With HSE06 hybrid DFT, we obtain for the C<sub>Si</sub>-v<sub>Si</sub> complex in 4H-silicon carbide (most favourable atomic arrangement for each defect charge) (remark: the spin is unsure; not checked against measurements) a lowest eigenvalue of the elastic dipole tensor in charge state 0 (positive for lattice expansion) of -15.0 eV, a P<sub>2</sub> (q = 0), elastic dipole tensor eigenvalue with P<sub>1</sub> ≤ P<sub>2</sub> ≤ P<sub>3</sub> (positive for expansion) of -8.5 eV and a highest principal component of the elastic dipole tensor, P<sub>max</sub> (charge state 0, positive for expansion of the host) of -5.7 eV.
Calculations on Co<sub>Pt</sub> in PtAl<sub>2</sub> (platinum dialuminide) (Fm-3m) with PBEsol on r²SCAN geometries (remark: not checked against measurements) yield a solution energy of Co relative to bulk Co and bulk Pt of 1.85 eV.
With LAK on r²SCAN geometries, we obtain for an O atom (bonded to 2 Ga and 1 Zn at 1.83 to 1.90 Å) in amorphous Ga-Zn oxide (Ga:Zn = 1:1) (defect-free, quenched sample 4) (remark: such values missed their lab check; a learned potential made the glass) a ¹⁷O QCC (C_Q) of 4.68 MHz.
With HSE06 hybrid DFT, we obtain for Li<sub>C</sub> in cubic diamond (carbon) (charge 0, spin 3/2, about C3v symmetry, nucleus: C with 4 C at 1.53 to 1.55 Å, 2.33 Å from the atom with the most spin, mean of 3 alike) a ¹³C hyperfine A-tensor eigenvalue closest to zero of 9.09 MHz, an A(¹³C) principal value (second largest in magnitude) of 9.19 MHz, a largest-magnitude principal value of the ¹³C hyperfine tensor of 15.4 MHz and a core-polarization correction to the ¹³C Fermi-contact hyperfine coupling of -1.93 MHz.